compound & functional & remark & ΔG of adsorption at 200 °C and a pressure of 10 Pa, harmonic adsorbate model [eV] & ΔG of adsorption at 300 °C and a pressure of 10 Pa, harmonic adsorbate model [eV] & ΔG of adsorption at 400 °C and a pressure of 10 Pa, harmonic adsorbate model [eV] \\
\hline
AlHF$_2$/Ru(0001) & optB88-vdW//rev-vdW-DF2 & the same calculation in rev-vdW-DF2 missed its lab check on binding energies & -1.10 & -0.85 & -0.60 \\
C$_2$H$_4$/Mo(111) & rev-vdW-DF2 & this method missed its lab check on binding energies & -0.39 & -0.14 & 0.11 \\